{"formula": "YNi(SO4)(OH)3", "sg": "Pnma, no. 62", "xc": "r2SCAN+U", "remark": "without LO-TO splitting", "highest-frequency Γ mode without LO–TO splitting [1/cm]": 3639}
{"formula": "K2PdAs2", "sg": "Cmcm, no. 63", "xc": "r2SCAN + SOC", "remark": "The undoped crystal's own electrons and holes change the coefficient by 10 μV/K or more up to 10¹⁸ per cm³ at 600 K and up to 10¹⁹ at 900 K, and the second set's often at heavier doping and lower temperature too. Those values hang on the gap, and on giving electrons and holes the same relaxation time. r2SCAN usually makes a gap too narrow. HSE06 gives these bands a gap of 1.53 eV", "relaxation-time-normalized electrical conductivity of the undoped crystal parallel to the a axis at 600 K [×10¹⁸ per Ω m s]": 0.0090, "relaxation-time-normalized electrical conductivity of the undoped crystal parallel to the a axis at 900 K [×10¹⁸ per Ω m s]": 0.20, "intrinsic σ/τ along b at 600 K [×10¹⁸ per Ω m s]": 0.00067, "intrinsic σ/τ along b at 900 K [×10¹⁸ per Ω m s]": 0.017, "c-axis electrical conductivity per relaxation time σ/τ of the undoped material at 600 K [×10¹⁸ per Ω m s]": 0.014, "c-axis electrical conductivity per relaxation time σ/τ of the undoped material at 900 K [×10¹⁸ per Ω m s]": 0.33}
{"formula": "Na2PdF4", "sg": "P21/c", "xc": "r2SCAN + SOC", "S (undoped, 900 K) [uV/K]": 835}
{"formula": "CuMnTe4O10", "sg": "P42/nbc, no. 133", "xc": "r2SCAN+U", "F_vib(50 K) [meV per atom]": 62, "F_vib(100 K) [meV per atom]": 59, "F_vib(200 K) [meV per atom]": 47, "F_vib(298 K) [meV per atom]": 28, "F_vib(600 K) [meV per atom]": -69, "F_vib(1000 K) [meV per atom]": -254}
{"formula": "Heusler Co2MnSn", "xc": "DFT (PBEsol)", "intrinsic resistivity at 300 K [μΩ·cm]": 8}
{"formula": "Nd3RuO7", "sg": "Amm2, no. 38", "xc": "r2SCAN meta-GGA", "1D u_rms(Nd) at 298 K [Å]": 0.088, "1D u_rms(Ru) at 298 K [Å]": 0.069, "1D u_rms(O) at 298 K [Å]": 0.103}
{"formula": "Ca2HfO4", "sg": "Pbam, no. 55", "case": "600 K", "xc": "r2SCAN meta-GGA", "κ_lat [W/(m K)]": 4.5, "isotope-pure lattice thermal conductivity (LTC) [W/(m K)]": 4.5, "phonon thermal conductivity κ_ph in grains of size 100 nm [W/(m K)]": 3.6, "lattice thermal diffusivity [mm²/s]": 1.5, "constant-volume volumetric heat capacity ρc_v [MJ/(m³ K)]": 2.98, "specific-heat-weighted anharmonic phonon linewidth in percent of frequency": 4.3}
{"formula": "alpha-BaZn2As2", "xc": "r2SCAN meta-GGA", "remark": "without LO-TO splitting", "highest-frequency Γ mode without LO–TO splitting [1/cm]": 225}
{"formula": "BaSeF", "sg": "C2/m, no. 12", "xc": "r2SCAN+rVV10", "1D u_rms(Ba) at 0 K [Å]": 0.039, "1D u_rms(Se) at 0 K [Å]": 0.048, "1D u_rms(F) at 0 K [Å]": 0.067}
{"formula": "RbYTe2", "sg": "P63/mmc, no. 194", "xc": "r2SCAN + SOC", "n_i(900 K) [cm^-3]": 1.8e+16}
{"formula": "ordered CdSe0.25S0.75", "sg": "Pmn21, no. 31", "case": "300 K", "xc": "r2SCAN+rVV10", "lattice contribution to the thermal conductivity parallel to a [W/(m K)]": 6.1, "phonon thermal conductivity along b [W/(m K)]": 5.8, "c-axis phonon thermal conductivity k_ph [W/(m K)]": 6.4}
{"formula": "GeP7", "sg": "P21/c, no. 14", "case": "p-type transport", "xc": "r2SCAN + SOC", "remark": "The undoped crystal's own electrons and holes change the coefficient by 10 μV/K or more up to 10¹⁹ per cm³ at 900 K, and the second set's often at heavier doping and lower temperature too. Those values hang on the gap, and on giving electrons and holes the same relaxation time. r2SCAN usually makes a gap too narrow. HSE06 gives these bands a gap of 1.12 eV", "thermoelectric power (TEP) at 900 K with doping of 1e+18 per cubic centimetre [uV/K]": 249, "thermoelectric power (TEP) at 900 K with doping of 1e+19 per cubic centimetre [uV/K]": 387, "thermoelectric power (TEP) at 900 K with doping of 1e+20 per cubic centimetre [uV/K]": 213, "thermoelectric power (TEP) at 900 K with doping of 1e+21 per cubic centimetre [uV/K]": 66}
{"formula": "ZrAl3-type Pd3In", "xc": "r2SCAN + SOC", "remark": "The undoped crystal's own electrons and holes change the coefficient by 10 μV/K or more up to 10²¹ per cm³ at 300 K, up to 10²¹ at 600 K and up to 10²¹ at 900 K, and the second set's often at heavier doping and lower temperature too. Those values, of which some even have their sign reversed, hang on the overlap, and on giving electrons and holes the same relaxation time", "S (undoped, τ ∝ 1/DOS, 300 K) [uV/K]": -6, "S (undoped, τ ∝ 1/DOS, 600 K) [uV/K]": -18, "S (undoped, τ ∝ 1/DOS, 900 K) [uV/K]": -24}
{"formula": "InGa2AlS6", "sg": "C2/c", "xc": "r2SCAN + SOC", "n_i(900 K) [cm^-3]": 3e+15}
{"formula": "ordered Mg0.5Hg0.5Se", "sg": "P3m1, no. 156", "case": "electrons in the conduction band", "xc": "HSE06 + SOC", "thermoelectric power (TEP) at 900 K with doping of 1e+18 per cubic centimetre [uV/K]": -358, "thermoelectric power (TEP) at 900 K with doping of 1e+19 per cubic centimetre [uV/K]": -177}
{"formula": "Rb2Te", "sg": "P63/mmc", "xc": "r2SCAN and r2SCAN+rVV10", "ε_inf": 3.97, "lattice contribution to the static dielectric constant": 6.30, "refractive index (RI)": 1.99, "refractive index anisotropy (Δn)": 0.031, "sub-gap reflectivity R": 0.110, "electronic polarizability α_e [Å³ per formula unit]": 14.7}
{"formula": "Ba3MgTiWO9", "sg": "P63mc, no. 186", "xc": "r2SCAN meta-GGA", "NLO coefficient d_powder [pm/V]": 1.10, "maximum second-order NLO coefficient d for co-polarized fundamental and SH waves [pm/V]": 2.60, "Miller's ratio [pm/V]": 0.035}
{"formula": "cadmium monoxide (CdO)", "sg": "P3m1, no. 156", "xc": "r2SCAN meta-GGA", "1D u_rms(Cd) at 298 K [Å]": 0.129, "1D u_rms(O) at 298 K [Å]": 0.127}
{"formula": "cubic double perovskite barium yttrium tantalate", "xc": "HSE06 hybrid DFT", "ε_inf": 4.05, "refractive index (RI)": 2.01, "refractive index anisotropy (Δn)": 0.000, "sub-gap reflectivity R": 0.113, "electronic polarizability α_e [Å³ per formula unit]": 18.2}
{"formula": "indium tribromide (InBr3)", "sg": "C2/m, no. 12", "case": "p-type transport", "xc": "r2SCAN + SOC", "thermoelectric power (TEP) at 300 K with doping of 1e+18 per cubic centimetre [uV/K]": 708, "thermoelectric power (TEP) at 300 K with doping of 1e+19 per cubic centimetre [uV/K]": 510, "thermoelectric power (TEP) at 300 K with doping of 1e+20 per cubic centimetre [uV/K]": 318, "thermoelectric power (TEP) at 300 K with doping of 1e+21 per cubic centimetre [uV/K]": 143}
{"formula": "chalcopyrite silver gallium diselenide", "xc": "r2SCAN meta-GGA", "ε_inf": 7.77, "lattice contribution to the static dielectric constant": 2.84, "refractive index (RI)": 2.79, "refractive index anisotropy (Δn)": 0.020, "sub-gap reflectivity R": 0.223, "electronic polarizability α_e [Å³ per formula unit]": 16.5, "experimental value": "electronic permittivity 6.8 (298 K), refractive index 2.8 (chalcopyrite), size of the birefringence 0.0328 (ne < no)"}
{"formula": "tetragonal Ruddlesden–Popper Ca3Mn2O7", "xc": "r2SCAN+U", "remark": "without LO-TO splitting", "highest-frequency Γ mode without LO–TO splitting [1/cm]": 726}
{"formula": "Sr3W2O9", "sg": "C2/c, no. 15", "xc": "r2SCAN meta-GGA", "ε_inf": 4.30, "lattice contribution to the static dielectric constant": 41.7, "refractive index (RI)": 2.07, "refractive index anisotropy (Δn)": 0.120, "sub-gap reflectivity R": 0.122, "electronic polarizability α_e [Å³ per formula unit]": 22.7}
{"formula": "YSiS3", "sg": "P21/c, no. 14", "xc": "r2SCAN meta-GGA", "remark": "without LO-TO splitting", "highest-frequency Γ mode without LO–TO splitting [1/cm]": 609}